With HSE06 hybrid DFT, we obtain for Br substituting for S (next to 6 Pb) in Pb3Sn2S2Se3 in R3m (12.5% Br) a calculated largest energy gap near the Fermi level of 0.499 eV and a calculated HOMO-LUMO gap of 0.000 eV.
With DFT-LDA, we obtain for a neutral V_N center (site 6 of 8) in Zn3In2Ge3N8 in Pm (32-atom supercell) a calculated HOMO-LUMO gap of 0.000 eV.
With r2SCAN meta-GGA, we obtain for a neutral Ge_i center in Ge9C in Cm (30-atom supercell) a displacement d_max of the most displaced host atom of 1.045 Å.
With SevenNet-0 (machine-learned potential), we obtain for RuFeP4 in P2/m a formation enthalpy of -0.57 eV per atom.
Calculations on BaInSb(100) surface in Pnma (8.2 Å thick film) with HSEsol yield a WF of 3.39 eV.
With r2SCAN meta-GGA, we obtain for Cr3Pd2(110) surface in I4/mmm (5.9 Å thick film) (remark: doubtful: the cells may be in different spin or electronic states, so their differences needn't come from the stated change) a WF of 4.67 eV.
Calculations on CaRhSb2(100) surface in P4/nmm (8.6 Å thick film) with r²SCAN+rVV10 (remark: doubtful) yield a density of states within about 0.2 eV of the Fermi energy of 0.280 states/eV per atom.
With r2SCAN meta-GGA, we obtain for Ti2FePtSb2(110) surface in I-42d (4.3 Å thick film) an E_vac − E_VBM of 4.26 eV.
Calculations on the (100) surface of orthorhombic LaTiO3 in Pnma (5.6 Å film) with optPBE-vdW (remark: doubtful: it includes the strain energy of another functional's geometry) yield an E_surf of 1.27 J/m2.
With r²SCAN+SOC, we obtain for La3Ag4Sn2Ge2(110) surface in C2/m (12.9 Å thick film) a WF of 3.49 eV.
Calculations on a Nb_Hf center (13-fold site) in Hf6CoZn2 in P-62m (dopant: Nb, 5.56%) with PBEsol+DMFT yield a largest lasting magnetic moment of any d shell in the paramagnetic regime of 0.202 μ_B and a maximum instantaneous local moment of a d shell of 1.812 μ_B.
With HSE06 hybrid DFT, we obtain for a neutral Pd_As center (4-fold site) in ordered SrPd2P0.5As1.5 in P-4m2 (40-atom supercell, referenced to the pure elements) (remark: doubtful: it includes the strain energy of another functional's geometry) an E_f of 0.86 eV.
Calculations on CaZn2P2(10-11) surface in P-3m1 (6.1 Å thick film) with DFT (PBEsol) yield an E_surf of 1.03 J/m2.
With HSEsol, we obtain for Na3Ag2AuC6 in C2/m a calculated E_gap of 1.80 eV.
With HSE06 hybrid DFT, we obtain for a neutral Sc vacancy in Sc4AlN5 in I4/m (30-atom cell) (remark: doubtful: the moment doesn't fit the electron count, so bands are partly filled on this k-mesh) a calculated largest energy gap near the Fermi level of 1.068 eV, a calculated HOMO-LUMO gap of 0.000 eV, a total magnetization of the cell of 1.499 μ_B and a maximum atom-resolved spin moment of 0.432 μ_B.
Calculations on Fe3Co2Pt4(001) surface in C2/m (15.0 Å thick film) with r2SCAN meta-GGA yield a calculated E_gap of 0.00 eV.
With HISS, we obtain for NaPb4B3N6 in Im-3m a bulk elastic modulus of 87 GPa.
Calculations on MgLaRhGe2(100) surface in I-4m2 (6.2 Å thick film) with HSEsol (remark: doubtful: it includes the strain energy of another functional's geometry) yield an E_surf of 1.53 J/m2.
Calculations on a Mo_Zr center (8-fold site) in Mn5Si3-type Zr5Si3 in P6_3/mcm (1 in every 20 substituted) with AM05 yield a density of states within about 0.4 eV of the Fermi energy of 0.557 states/eV per atom.
Calculations on a neutral Ga-on-P antisite (next to 2 Ga and 2 In) in In6Ga2P3As5 in P1 (32-atom cell) with DFT-LDA (remark: doubtful) yield a total magnetization of the cell of 0.272 μ_B and a maximum atom-resolved spin moment of 0.055 μ_B.
Calculations on Na2AlBS4 in C2 with DFT (PBEsol) yield a volume per atom of 19.2 Å³/atom.
With vdW-DF-C09, we obtain for BaRh2In(11-20) surface in R-3m (6.9 Å thick film) a WF of 2.94 eV.
Calculations on CoPt5(100) surface in Cmmm (7.7 Å thick film) with BEEF-vdW yield a density of states within about 0.2 eV of the Fermi energy of 1.319 states/eV per atom, a spin polarization near EF of -24.15 % and a maximum atom-resolved spin moment of 2.139 μ_B.
With r²SCAN+SOC, we obtain for a neutral Nb_Hf center (site 2 of 2) in Hf2ZrNbN4 in Pmm2 (32-atom supercell, referenced to the pure elements) (remark: doubtful: it includes the strain energy of another functional's geometry) an E_f of 1.38 eV.
Calculations on a neutral V_Sn center (site 3 of 3) in ordered Sn0.3Ge0.7 in Imm2 (Sn-rich case, periodic cell with 30 atoms) with DFT-LDA yield an E_f of 2.53 eV.
With r2SCAN meta-GGA, we obtain for the (101) surface of Ta3B2 in P4/mbm (7.2 Å film) a ⟨dNN⟩ of 2.173 Å, a geometric slab thickness excluding atomic radii of 6.452 Å and a min. internuclear distance of 1.823 Å.
With r2SCAN meta-GGA, we obtain for PtCu6 in P-1 a lattice parameter a of 2.677 Å, a b of 4.465 Å, a c-axis lattice parameter of 7.441 Å, a ρ of 11.29 g/cm^3, a ⟨dNN⟩ of 2.508 Å and an average distance from Pt to its 12 nearest neighbors of 2.618 Å.
With PET-OMat-S (machine-learned potential), we obtain for Pd5Ni in P4/mmm a C44 of 78.65 GPa, a Poisson's ratio from the Hill-averaged bulk and shear moduli of 0.362, a speed of sound (longitudinal, polycrystalline) of 4.528 km s⁻¹, an isotropic aggregate VS of 2.103 km s⁻¹ and a Debye temperature from elastic constants of 288.5 K.
Calculations on Y2Pd6B(10-11) surface in R-3m (9.7 Å thick film) with HSE06 hybrid DFT (remark: doubtful: it includes the strain energy of another functional's geometry) yield an E_surf of 1.24 J/m2.
Calculations on a neutral Mo_i center in W2MoReS8 in Imm2 (24-atom supercell) with HSE06 hybrid DFT (remark: doubtful: the cells may differ in a second way, such as a distortion that only some of them made, so their differences needn't come from the stated change) yield a density of states within about 0.4 eV of the Fermi energy of 0.238 states/eV per atom.
Calculations on Pd2CuAl3(101) surface in P4/mmm (8.6 Å thick film) with r2SCAN meta-GGA yield a ⟨dNN⟩ of 2.539 Å, a geometric slab thickness excluding atomic radii of 7.531 Å and a min. internuclear distance of 2.502 Å.
With PBEsol+D3(BJ), we obtain for Li2SiO3(110) surface in Cmc2_1 (9.3 Å thick film) an EA of 1.34 eV.